Computed values

CrCl2 (Pnnm) / r²SCAN+U / mean Bader basin volume (Cr): 12.2 Å³ / mean Bader basin volume (Cl): 29.0 Å³